DFT results

- AgSbTeO₆ (No. 163), temperature: 300 K: r²SCAN Λ_median of heat-carrying phonons 7.9 nm, thermal-conductivity-weighted median phonon group velocity 2.2 km/s, median relaxation time of heat-carrying phonons 3.3 ps
- MnV₃S₈ (No. 186), temperature: 600 K: r²SCAN Λ_median of heat-carrying phonons 25 nm, thermal-conductivity-weighted median phonon group velocity 3.0 km/s, median relaxation time of heat-carrying phonons 6.8 ps
- Ca3V2O3S4 (P63), at 600 K: r²SCAN Λ_median of heat-carrying phonons 5.4 nm, thermal-conductivity-weighted median phonon group velocity 2.3 km/s, median relaxation time of heat-carrying phonons 2.3 ps
- NiP₂O₆ (nickel(II) metaphosphate) (No. 15), temperature: 600 K: r2SCAN+U Λ_median of heat-carrying phonons 7.9 nm, thermal-conductivity-weighted median phonon group velocity 3.2 km/s, median relaxation time of heat-carrying phonons 2.4 ps
- antiperovskite Mg₃SbN, temperature: 300 K: r²SCAN Λ_median of heat-carrying phonons 22 nm, thermal-conductivity-weighted median phonon group velocity 3.2 km/s, median relaxation time of heat-carrying phonons 7.3 ps
- MnGe2Se4 (R-3m), at 300 K: r2SCAN+rVV10 Λ_median of heat-carrying phonons 15 nm, thermal-conductivity-weighted median phonon group velocity 1.8 km/s, median relaxation time of heat-carrying phonons 7.5 ps
- NiCN₂ (nickel cyanamide) (No. 194), temperature: 300 K: r²SCAN Λ_median of heat-carrying phonons 25 nm, thermal-conductivity-weighted median phonon group velocity 3.6 km/s, median relaxation time of heat-carrying phonons 5.9 ps
- Sc₃MoO₆ (No. 148), temperature: 600 K: r2SCAN+U Λ_median of heat-carrying phonons 26 nm, thermal-conductivity-weighted median phonon group velocity 3.8 km/s, median relaxation time of heat-carrying phonons 6.1 ps
- D022 tantalum trialuminide (No. 139), temperature: 600 K: r²SCAN Λ_median of heat-carrying phonons 17 nm, thermal-conductivity-weighted median phonon group velocity 3.6 km/s, median relaxation time of heat-carrying phonons 6.0 ps
- luberoite (Pt₅Se₄), temperature: 300 K: r²SCAN Λ_median of heat-carrying phonons 64 nm, thermal-conductivity-weighted median phonon group velocity 1.8 km/s, median relaxation time of heat-carrying phonons 34 ps
- ZnGa₂GeN₄ (No. 121), temperature: 600 K: r²SCAN Λ_median of heat-carrying phonons 120 nm, thermal-conductivity-weighted median phonon group velocity 4.2 km/s, median relaxation time of heat-carrying phonons 26 ps
- PrSbO₄ (No. 14), temperature: 600 K: r²SCAN Λ_median of heat-carrying phonons 9.8 nm, thermal-conductivity-weighted median phonon group velocity 2.9 km/s, median relaxation time of heat-carrying phonons 3.2 ps
- fcc iridium (No. 225), temperature: 300 K: r²SCAN Λ_median of heat-carrying phonons 64 nm, thermal-conductivity-weighted median phonon group velocity 2.0 km/s, median relaxation time of heat-carrying phonons 26 ps
- K₂Ni₃F₈ (No. 12), temperature: 300 K: r2SCAN+U Λ_median of heat-carrying phonons 23 nm, thermal-conductivity-weighted median phonon group velocity 2.3 km/s, median relaxation time of heat-carrying phonons 8.1 ps
- InMoO₄ (No. 14), temperature: 600 K: r2SCAN+U Λ_median of heat-carrying phonons 14 nm, thermal-conductivity-weighted median phonon group velocity 2.8 km/s, median relaxation time of heat-carrying phonons 3.9 ps
- CaSe2 (I4/mcm), at 600 K: r²SCAN Λ_median of heat-carrying phonons 7.4 nm, thermal-conductivity-weighted median phonon group velocity 2.5 km/s, median relaxation time of heat-carrying phonons 2.7 ps
- TaOI₂ (No. 12), temperature: 300 K: r2SCAN+rVV10 Λ_median of heat-carrying phonons 40 nm, thermal-conductivity-weighted median phonon group velocity 2.7 km/s, median relaxation time of heat-carrying phonons 15 ps
- InBi (indium monobismuthide) (No. 129), temperature: 300 K: r2SCAN+rVV10 Λ_median of heat-carrying phonons 15 nm, thermal-conductivity-weighted median phonon group velocity 1.1 km/s, median relaxation time of heat-carrying phonons 13 ps
- La₂CuZnAs₂O₂ (No. 115), temperature: 600 K: r²SCAN Λ_median of heat-carrying phonons 5.8 nm, thermal-conductivity-weighted median phonon group velocity 2.5 km/s, median relaxation time of heat-carrying phonons 3.3 ps
- BaZnO₂ (barium zinc oxide) (No. 62), temperature: 300 K: r²SCAN Λ_median of heat-carrying phonons 27 nm, thermal-conductivity-weighted median phonon group velocity 2.1 km/s, median relaxation time of heat-carrying phonons 11 ps
- K2LiTiAs2 (Ibam), at 600 K: r2SCAN+rVV10 Λ_median of heat-carrying phonons 11 nm, thermal-conductivity-weighted median phonon group velocity 2.3 km/s, median relaxation time of heat-carrying phonons 4.8 ps
- CrPSe₄ (No. 12), temperature: 300 K: r2SCAN+rVV10 Λ_median of heat-carrying phonons 67 nm, thermal-conductivity-weighted median phonon group velocity 2.0 km/s, median relaxation time of heat-carrying phonons 31 ps
- cubic lutetium(III) oxide, temperature: 600 K: r²SCAN Λ_median of heat-carrying phonons 69 nm, thermal-conductivity-weighted median phonon group velocity 2.5 km/s, median relaxation time of heat-carrying phonons 24 ps
- Pr₃Au₃Sb₄ (No. 220), temperature: 300 K: r2SCAN+rVV10 Λ_median of heat-carrying phonons 57 nm, thermal-conductivity-weighted median phonon group velocity 2.0 km/s, median relaxation time of heat-carrying phonons 24 ps